{"formula": "fluorine incorporated substitutionally at one site in the highest atomic plane of the stepped iridium (211) surface", "case": "relaxed F position: off-site", "xc": "r2SCAN+rVV10 on rescaled rev-vdW-DF2 geometries", "remark": "the same calculation in rev-vdW-DF2 missed its lab check on pure metals; metastable, as the impurity lies lower away from the site", "substitution energy (F taken from gaseous HF minus ½ H2, Ir returned to solid Ir) [eV]": 0.14, "segregation energy (from the like site 4.6 Å deep, negative if this site is favored) [eV]": -4.22}